Simulation summary

SevenNet-l3i5 (machine-learned potential) gives SiN2 (Pa-3) (+2% uniaxial strain along [111], other dimensions held) an E_strain of 6.720 meV atom⁻¹ and an applied uniaxial stress (σ > 0 for tension) of 14.11 GPa. GGA-PBEsol predicts that KLiCu2Br4 (I222) has a directional harmonic mean hole mass ⟨1/mh*⟩⁻¹ of 0.998 m_0, a Hill-averaged shear modulus GH of 5.60 GPa, a polycrystalline Young's modulus (Hill) of 14.60 GPa, a Poisson's ratio (Voigt–Reuss–Hill average) of 0.303 and a polycrystalline longitudinal sound velocity of 2.279 km s⁻¹.